DFT results

Calculations on ordered Hf$_{0.25}$Zr$_{0.25}$Ti$_{0.5}$Si$_2$ (Pm) with optB88-vdW (remark: doubtful: it includes the strain energy of another functional's geometry) yield a ΔE$_f$ of -0.48 eV atom⁻¹.
With vdW-DF-cx, we obtain for In$_7$Pt (Fm-3m) (remark: doubtful: it includes the strain energy of another functional's geometry) a ΔE$_f$ of 0.06 eV atom⁻¹.